Calculated properties

formula & space group & case & method & remark & work function φ [eV] \\
\hline
hexagonal Ga$_3$NiRu$_2$Zr$_3$ & P$\bar{6}$2m, #189 & (10$\bar{1}$0)-oriented surface, t$_{film}$ = 6.1 Å & optPBE-vdW & - & 3.87 \\
Ca3Mg4 & P63/m & (0001) surface, 13.6 Å film & r²SCAN & - & 3.17 \\
Ga$_2$V$_6$C & - & slab cut parallel to the (101) plane, around 9 Å in thickness, indices relative to the ordered structure's axes, outermost V exchanged for Nb & HSE06 & - & 3.86 \\
rhombohedral CoIr$_3$ & R$\bar{3}$m, #166 & (11$\bar{2}$0)-oriented surface, t$_{film}$ = 5.4 Å & HSE06 & doubtful & 4.89 \\